Computed values

| crystal | space group | system | theory | remark | result |
|---|---|---|---|---|---|
| Pb3Sn2Se2Te3 | I4mm | - | PET-MAD-S 1.6 (machine-learned potential) | - | average volume per atom 32.1 Å3/atom |
| germanium(II) fluoride (GeF$_2$) | No. 19 | - | GLLB-SC | - | calculated E$_g$^dir 6.734 eV |
| ordered Ga$_{0.5}$Al$_{1.5}$O$_3$ | No. 146 | - | DFT-PBE | - | unit-cell parameter a 4.867 Å; c lattice constant 13.23 Å; calculated density 4.526 g cm⁻³; average nearest-neighbor distance ⟨d$_{NN}$⟩ 1.886 Å |
| selenium disulphide (SeS$_2$) | No. 5 | P1 ordering, 33% unlike pairs | r²SCAN+rVV10+SOC | doubtful: it includes the strain energy of another functional's geometry | heat of formation -0.03 eV/atom |